Simulation summary

* α-quartz SiO2(0001) with 9.7 geminal silanols per nm², etch step (*O)2Si(OH)2 + HF(g) + HF(g) → (*O)SiF(OH)2 + *OH + HF(g) (HF breaking the Si-O back bond, with a second HF as the proton's relay), 1.44 nm² cell: HSE06-D3(BJ)//r²SCAN+rVV10 (remark: not checked against measurements; a better way to the gas may need less) energy of the desorbed gaseous product relative to its adsorbed state 0.38 eV